Calculated properties

r²SCAN+D3(BJ) predicts that a Pd_{Cu} center in Ba3Cu2O5S2Sc2 [I4/mmm, tetragonal] (1 out of 4) (remark: doubtful: the moment doesn't fit the electron count, so bands are partly filled on this k-mesh) has a net spin moment of the cell of 0.750 μB and a largest spin moment on one atom of 0.221 μB.
r²SCAN-L gives a neutral Fr vacancy (12-fold site) in Fr3IrF6 [Fm-3m] (40-atom cell) a net spin moment of the cell of 1 μB and a largest spin moment on one atom of 0.186 μB.
AM05+U gives a Cr_{Ga} center in α-silver gallate [R-3m, rhombohedral] (25% Cr-doped) a net spin moment of the cell of 3 μB and a largest spin moment on one atom of 3.037 μB.
Hartree-Fock predicts that vanadium incorporated on the zinc sublattice (site 1 of 3) in Cd3HgTe7Zn3 [R3m, rhombohedral] (1 out of 9) has a net spin moment of the cell of 3 μB and a largest spin moment on one atom of 2.758 μB.